Calculated properties

Sn₂Au₂Sr₃ (001) (space group C2/m, no. 12), 7.6 Å film; optPBE-vdW; workfunction: 3.4 eV
ZnFe₅ (010) (space group Cmmm, no. 65), 11.8 Å film; r2SCAN; workfunction: 4.8 eV
CoSb2-type IrN₂ (001), 9.3 Å film; PBEsol; workfunction: 5.1 eV
GaAu₂BaGe (100) (space group P4/nmm, no. 129), 9.2 Å film; TM; workfunction: 3.6 eV
Pt2Sn3 (space group R-3c), (10-11) surface, 8.3 Å film; PBEsol; workfunction: 4.4 eV
Ni₂Ti₁₃ (110) (space group P1̄, no. 2), 8.3 Å film; r2SCAN; workfunction: 3.6 eV
Sc₂SiSe (112̄0) (space group R3̄m, no. 166), 7.6 Å film; r²SCAN+SOC; workfunction: 4.1 eV
Cu2SiS3 (space group Fdd2), (010) surface, 5.5 Å film; PBEsol; workfunction: 5.4 eV
Al₂Ru (101) (space group I4/mmm, no. 139), 14.6 Å film; HSE06 (remark: doubtful: the k-mesh, or the interpolation on it, may be too coarse); workfunction: 4.3 eV
SnTaS₄ (space group C2/m, no. 12), nanosheet, 5 layers; mBEEF (remark: doubtful); workfunction: 6.0 eV
Co₂RhLa₆ (112̄0) (space group P3̄1m, no. 162), 10.4 Å film; r²SCAN+rVV10; workfunction: 2.6 eV
Au₂MgSrGe₂ (112̄0) (space group P3̄m1, no. 164), 6.6 Å film; PBEsol; workfunction: 3.5 eV
Rh8Pt (space group I4/mmm), (100) surface, 8.1 Å film; r2SCAN; workfunction: 4.4 eV
TaZrSi (001) (space group I4/mmm, no. 139), 14.6 Å film; GAM; workfunction: 3.0 eV
Ti2InN (space group P63/mmc), (11-20) surface, 4.6 Å film; r²SCAN+SOC; workfunction: 3.8 eV
PtV₂Si₂ (100) (space group P4/mbm, no. 127), 6.2 Å film; HSE06; workfunction: 4.0 eV